Simulation summary

Crystal; Space group; Method; Elongation of the Wulff shape; ECS flatness; Area fraction of the dominant facet family in the Wulff shape [%]; Area-weighted mean surface energy from the Wulff construction [J m-2]; E_f of a 5 nm nanoparticle [eV per atom]; Wulff shape sphericity Ψ
PbTm2S4; Pnma; r²SCAN; 1.28; 1.11; 36; 0.53; -1.807; 0.87